Computed values

DFT (PBEsol) gives ScPb₂NbO₆ (P4/mmm) a formation energy from the elements of -2.35 eV atom⁻¹.